Simulation summary

| Compound | Symmetry | Functional | Remark | Result |
|---|---|---|---|---|
| Mn7Se8 | P-4m2 | DFT (r2SCAN) | the magnetic order is undecided | maximum on-site magnetic moment 4.12 μB; magnetization 0.09 T; spin polarization ratio at the Fermi energy (absolute value) 94 % |
| IrV2O5 | P4/mmm | r²SCAN+U | - | maximum on-site magnetic moment 0.90 μB; magnetization 0.00 T; spin polarization ratio at the Fermi energy (absolute value) 0.00 %; energy advantage of parallel spin alignment over the best alternative arrangement -134 meV per magnetic atom |
| NiSe4 | P2_1 | r²SCAN+rVV10 | - | maximum on-site magnetic moment 1.13 μB; magnetization 0.00 T; spin polarization ratio at the Fermi energy (absolute value) 41 % |
| Cu2Cr3F21 | P-1 | r²SCAN+U+rVV10 | the magnetic order is undecided | maximum on-site magnetic moment 1.18 μB; magnetization 0.03 T; energy advantage of parallel spin alignment over the best alternative arrangement -36 meV per magnetic atom |
| LiCa6Ni5N6 | P2/m | DFT (r2SCAN) | - | maximum on-site magnetic moment 0.70 μB; magnetization 0.00 T; energy advantage of parallel spin alignment over the best alternative arrangement -21 meV per magnetic atom |
| Na3Cu3O4 | C2/m | r²SCAN+U | - | maximum on-site magnetic moment 0.63 μB; energy advantage of parallel spin alignment over the best alternative arrangement -3 meV per magnetic atom |
| LuCrCoSi2 | P4/nmm | DFT (r2SCAN) | - | maximum on-site magnetic moment 2.68 μB; magnetization 0.00 T; spin polarization ratio at the Fermi energy (absolute value) 0.00 %; energy advantage of parallel spin alignment over the best alternative arrangement -349 meV per magnetic atom |
| FeNb2O7 | P2/c | r²SCAN+U+rVV10 | - | maximum on-site magnetic moment 3.25 μB; magnetization 0.00 T; energy advantage of parallel spin alignment over the best alternative arrangement -14 meV per magnetic atom |
| Cu2O(O2)(SeO3) | P-1 | r²SCAN+rVV10 | - | maximum on-site magnetic moment 0.64 μB; magnetization 0.00 T |
| Ho4Ga2AlSi2 | Cmcm | DFT (r2SCAN) | 4f moments left out; the magnetic order is undecided | maximum on-site magnetic moment 0.11 μB; magnetization 0.02 T; spin polarization ratio at the Fermi energy (absolute value) 27 % |
| SrNi2C2 | Pm | DFT (r2SCAN) | - | maximum on-site magnetic moment 0.84 μB; spin polarization ratio at the Fermi energy (absolute value) 66 % |
| BiOsO4 | Cmcm | DFT (r2SCAN) | - | maximum on-site magnetic moment 0.88 μB; magnetization 0.00 T; energy advantage of parallel spin alignment over the best alternative arrangement -154 meV per magnetic atom |
| Li2Zn6FeAlO8(CO3)2 | Pc | r²SCAN+U | - | maximum on-site magnetic moment 3.77 μB; magnetization 0.00 T; energy advantage of parallel spin alignment over the best alternative arrangement -229 meV per magnetic atom |
| Sc2Ge | I4/mmm | DFT (r2SCAN) | - | maximum on-site magnetic moment 0.47 μB; magnetization 0.08 T; spin polarization ratio at the Fermi energy (absolute value) 17 %; energy advantage of parallel spin alignment over the best alternative arrangement 8 meV per magnetic atom |
| FePb2Sb | C2/m | r²SCAN+rVV10 | the magnetic order is undecided | maximum on-site magnetic moment 2.95 μB; magnetization 0.28 T; spin polarization ratio at the Fermi energy (absolute value) 22 % |
| VAg2As2 | C2/m | r²SCAN+rVV10 | the magnetic order is undecided | maximum on-site magnetic moment 0.32 μB; magnetization 0.01 T; spin polarization ratio at the Fermi energy (absolute value) 14 %; energy advantage of parallel spin alignment over the best alternative arrangement 0.0 meV per magnetic atom |
| FeInZr2AsO5 | P2_1/c | DFT (r2SCAN) | - | maximum on-site magnetic moment 2.73 μB; magnetization 0.00 T; spin polarization ratio at the Fermi energy (absolute value) 0.00 %; energy advantage of parallel spin alignment over the best alternative arrangement -77 meV per magnetic atom |
| RbFeRh2O6 | R-3 | r²SCAN+U | the magnetic order is undecided | maximum on-site magnetic moment 3.88 μB; magnetization 0.22 T; spin polarization ratio at the Fermi energy (absolute value) 100 %; energy advantage of parallel spin alignment over the best alternative arrangement -10 meV per magnetic atom |
| AgMoPO4F2 | P-1 | r²SCAN+rVV10 | - | maximum on-site magnetic moment 1.05 μB; magnetization 0.00 T; spin polarization ratio at the Fermi energy (absolute value) 0.00 %; energy advantage of parallel spin alignment over the best alternative arrangement -12 meV per magnetic atom |
| VRh2Pt | P4/mmm | DFT (r2SCAN) | - | maximum on-site magnetic moment 0.89 μB; magnetization 0.00 T; spin polarization ratio at the Fermi energy (absolute value) 0.00 %; energy advantage of parallel spin alignment over the best alternative arrangement -9 meV per magnetic atom |
| Sr3CoNbN4 | P-1 | DFT (r2SCAN) | - | maximum on-site magnetic moment 1.41 μB; magnetization 0.00 T; spin polarization ratio at the Fermi energy (absolute value) 44 % |
| Zr2MnB6 | Pbam | DFT (r2SCAN) | - | maximum on-site magnetic moment 2.10 μB; magnetization 0.00 T; spin polarization ratio at the Fermi energy (absolute value) 0.00 %; energy advantage of parallel spin alignment over the best alternative arrangement -40 meV per magnetic atom |
| Mo6Fe5BeB6 | P21/m | DFT (r2SCAN) | - | maximum on-site magnetic moment 2.18 μB; magnetization 0.17 T; spin polarization ratio at the Fermi energy (absolute value) 8 %; energy advantage of parallel spin alignment over the best alternative arrangement -39 meV per magnetic atom |
| Ti3CTe | P4/nmm | r²SCAN+rVV10 | the magnetic order is undecided | maximum on-site magnetic moment 0.68 μB; magnetization 0.18 T; spin polarization ratio at the Fermi energy (absolute value) 4 %; energy advantage of parallel spin alignment over the best alternative arrangement 3 meV per magnetic atom |